Simulation summary

MgTa3Fe8 intermetallic (space group #156), neutral V_{Ta} (next to 12 Fe, 1 Mg and 3 Ta), 36-atom cell by DFT (PBEsol) (remark: doubtful: the cells may be in different spin or electronic states, so their differences needn't come from the stated change) → density of states within about 0.4 eV of the Fermi level 1.083 states/eV per atom, spin polarisation near the Fermi level -2.77 %, net spin moment of the cell 26.78 μB, largest spin moment on one atom 1.473 μB
D024 Pt3Ti (space group #194), W_{Ti} (site 1 of 2), 1 in 8 by DFT (PBEsol) → density of states within about 0.4 eV of the Fermi level 0.621 states/eV per atom
BaMgAg (space group I4/mmm), neutral Ba vacancy, 30-atom cell by DFT (PBEsol) → density of states within about 0.4 eV of the Fermi level 0.728 states/eV per atom
NbCo5 intermetallic (space group #216), neutral V_{Co} (16-fold site), 24-atom cell by HSE12s → density of states within about 0.4 eV of the Fermi level 0.313 states/eV per atom, spin polarisation near the Fermi level -7.34 %, net spin moment of the cell 29.94 μB, largest spin moment on one atom 2.106 μB
Cu2BeGeSe4 (space group #121), Sb_{Se}, 1 in 16 by hybrid DFT (HSE06) → density of states within about 0.4 eV of the Fermi level 0.061 states/eV per atom
Y3Co3In intermetallic (space group #63), Sn_{In}, 1 in 6 by DFT (r2SCAN) → density of states within about 0.4 eV of the Fermi level 0.844 states/eV per atom, spin polarisation near the Fermi level -27.96 %, net spin moment of the cell 13.45 μB, largest spin moment on one atom 1.350 μB
Ba6IrO2 (space group C2/m), Sr substituting for Ba (next to 3 O), 1 in 18 by hybrid DFT (HSE06) → density of states within about 0.4 eV of the Fermi level 0.545 states/eV per atom
Ti3Cu2AgS8 (space group R-3m) by N12 → density of states within about 0.4 eV of the Fermi level 0.399 states/eV per atom, energy of mixing from Ti3Cu3S8 and Ti3Ag3S8 in the R-3m structure 3.191 meV/atom
RuRh2Pt intermetallic (space group #119), neutral Pt_{Rh} (site 1 of 2), 32-atom cell by r²SCAN+SOC → density of states within about 0.4 eV of the Fermi level 1.175 states/eV per atom
strontium zinc gallium silicide (Sr2Zn3Ga4Si) (space group #115), neutral V_{Ga} (site 1 of 3), 30-atom cell by DFT (PBEsol) → density of states within about 0.4 eV of the Fermi level 0.336 states/eV per atom
U4ReOsAl6 intermetallic (space group #164) by DFT (r2SCAN) → density of states within about 0.4 eV of the Fermi level 0.910 states/eV per atom, spin polarisation near the Fermi level 51.12 %, largest spin moment on one atom 2.387 μB
calcium platinum arsenide (CaPtAs) (space group #109) by mBEEF → density of states within about 0.4 eV of the Fermi level 0.391 states/eV per atom
Hf3Cu6Ga5 intermetallic (space group #12) by DFT (PBEsol) → density of states within about 0.4 eV of the Fermi level 0.407 states/eV per atom
zirconium palladium germanide (Zr2Pd9Ge) (space group #123) by r²SCAN+rVV10+SOC → density of states within about 0.4 eV of the Fermi level 0.206 states/eV per atom
WTa2Se2Te4 (space group #156) by hybrid DFT (HSE06) → density of states within about 0.4 eV of the Fermi level 0.446 states/eV per atom
samarium lutetium sulfide (SmLu3S8) (space group #1) by TASK → density of states within about 0.4 eV of the Fermi level 0.266 states/eV per atom, spin polarisation near the Fermi level 71.14 %, largest spin moment on one atom 5.136 μB